Simulation summary

Ir-site Ti at the [1-10] symmetric tilt Σ3 (112) grain boundary in CsCl-type IrAl, most stable site, one solute atom per 0.88 nm² by DFT-r2SCAN -> shortest Ti-Ir distance from the solute 2.53 Å, shortest Ti-Al distance from the solute 2.64 Å, QTAIM charge of the Ti solute 1.08 e, Hirshfeld magnetic moment of the Ti solute 1.09 Bohr magnetons, Voronoi cell volume of the Ti solute 14.6 Å^3